According to AM05, HfAu$_{4}$Ag in C2/m (remark: doubtful: the cell's symmetry or starting geometry may have kept it from a lower structure) has a density of states within about 0.2 eV of the Fermi level of 0.513 states/eV per atom. At the rev-vdW-DF2 level, Cs$_{2}$AgRhF$_{6}$ in Fm-3m shows a volume of 18 Å³/atom. At the PET-OMat-S (machine-learned potential) level, CaRu$_{2}$GeAs in I4mm (ε$_{biax}$ = -0.5% in the (100) plane) (remark: without LO-TO splitting) shows a highest zone-center phonon of 279 cm-1. According to PET-OMAD-S (machine-learned potential), rock salt lanthanum phosphide has a shear modulus (Hill average) of 19.05 GPa, a Young's modulus (Hill average) of 52.05 GPa, an elastic constant C11 of 147.8 GPa, an elastic constant C12 of 23.48 GPa, an elastic constant C44 of 6.12 GPa and a highest zone-centre vibration of the computed cell of 167.1 cm⁻¹. At the SCAN level, HfRh$_{2}$Pt in P4/mmm shows a density of states within about 0.2 eV of the Fermi level of 0.521 states/eV per atom and a mean Fermi velocity of 5.394 10⁵ m/s. At the HSE level, CuZnAlSe$_{3}$ in Cm shows a formation energy of -0.8 eV/atom. At the r²SCAN+rVV10 level, titanium orthosilicate in P6$_{3}$mc shows a calculated band gap of 4.5 eV. According to DFT-LDA, rhombohedral RbLi2As in R-3m has an electron effective mass of 0.15 m_e.